DFT results

Sc3AsTe in P2_1/m, No. 11, (010) face, 5.9 Å film by PBEsol → DOS within ~0.2 eV of EF 1.136 states/eV per atom
BaCaBiBr in R-3m, No. 166, neutral Ca-site vacancy, 32-atom cell by r2SCAN → average outward displacement of the defect's nearest neighbors 0.110 angstrom, maximum host-atom displacement 0.168 angstrom